DFT results

r²SCAN+rVV10 run on P6_3/mmc Mg (10-10)/Fm-3m MgO (100) (remark: this method failed a lab check: work of separation) finished: W_sep = 0.459 J/m²
r²SCAN+rVV10 run on Im-3m Li(100) on Pm-3m MgAg(100) finished: W_sep = 1.75 J/m², minimum atom–atom distance between film and substrate = 2.65 Å, contact potential difference Φ(Li) − Φ(MgAg) = -1.20 eV